Computed values

r2SCAN+rVV10 predicts that KHfH2Cl8 [P-1] has a calculated band gap Eg of 1.0 eV.

HSE06 gives LiTiCoSi [F-43m] a calculated band gap Eg of 2.0 eV.

r2SCAN gives CsCl-type ZrZn a calculated band gap Eg of 0.0 eV.

HSE06 gives Fe3Ga2 [R-3m] a calculated band gap Eg of 0.0 eV.

r2SCAN predicts that Dy5Co2B6 [R-3m] (remark: 4f levels left out) has a calculated band gap Eg of 0.0 eV.

HSE06 predicts that GaNpO4(OH)2 [P-1] has a calculated band gap Eg of 3.0 eV.

HSE06 predicts that Ba2NiF6 [P-3m1] has a calculated band gap Eg of 6.6 eV.

HSE06 predicts that TlCdFe2Br8 [P1] has a calculated band gap Eg of 1.8 eV.

r2SCAN+U gives Na2BaFeV2O8 [C2/m] a calculated band gap Eg of 1.6 eV.

r2SCAN predicts that Ag6OF4 [Cc] has a calculated band gap Eg of 0.3 eV.

GW (G0W0@r2SCAN) gives zavaritskite (bismuthyl fluoride) a calculated band gap Eg of 5.0 eV. In experiments on it, the band gap is 3.6 eV (approximate value).

HSE06 gives SrBi4Fe5O15 [P1] a calculated band gap Eg of 1.1 eV.

HSE06 gives CaLa2HfO6 [R3] a calculated band gap Eg of 6.1 eV.

r2SCAN gives Y4ScMg [P4/mmm] a calculated band gap Eg of 0.0 eV.

HSE06 gives neodymium hydride oxide [P4/nmm] (remark: 4f levels left out) a calculated band gap Eg of 3.0 eV.

HSE06 gives Ca2C2I [P-1] a calculated band gap Eg of 0.0 eV.

HSE06 gives cubic lithium zinc antimonide a calculated band gap Eg of 1.4 eV.

HSE06 gives Ba2MgIn2Sb4 [C2/m] a calculated band gap Eg of 0.0 eV.

HSE06 predicts that PmCu3S3 [R-3] (remark: 4f levels left out) has a calculated band gap Eg of 1.9 eV.

HSE06 predicts that Ba2La2CoW2O12 [R-3m] has a calculated band gap Eg of 3.1 eV.

HSE06 gives Li2SrZrO4 [I-42m] a calculated band gap Eg of 6.0 eV.

HSE06 predicts that CsNbNiSe3 [P21/m] has a calculated band gap Eg of 0.0 eV.

r2SCAN+rVV10 gives Sr3ThS7 [Imm2] a calculated band gap Eg of 1.8 eV.

HSE06 predicts that lead(II) zirconate [P21/c] has a calculated band gap Eg of 4.0 eV.

HSE06 gives NbNiSe2 [P21/c] a calculated band gap Eg of 0.0 eV.

HSE06 gives BiCoVO5 [P-1] a calculated band gap Eg of 3.5 eV.

r2SCAN predicts that Ba2SrGa [P4/mmm] has a calculated band gap Eg of 0.0 eV.

r2SCAN+rVV10 gives Mg(ClO3)2·6H2O [P21/c] a calculated band gap Eg of 6.2 eV.

HSE06 predicts that RbK(OH)Br [P21/m] has a calculated band gap Eg of 5.1 eV.

HSE06 predicts that La2SiBr2 [P-3m1] has a calculated band gap Eg of 0.6 eV.

HSE06 gives Mg2ZnO3 [P-3m1] a calculated band gap Eg of 5.0 eV.

HSE06 gives KAcCu2Sb2 [P-3m1] a calculated band gap Eg of 0.0 eV.